DFT results

## gallium(III) arsenide, tungsten interstitial, charge +2, spin 1, about C3v symmetry, nucleus: As with 4 Ga at 2.50 to 2.53 Å and 1 W at 2.78 Å, 2.78 Å from the atom with the most spin, mean of 3 alike
r²SCAN on HSE06 geometries results
⁷⁵As nuclear quadrupole coupling constant: 29.1 MHz
Voronoi atomic spin population ρ: 0.084 electrons